Ti<sub>3</sub>SiN (Cmcm), (130) slab; r2SCAN+rVV10; surface energy σ 2.14 J m-2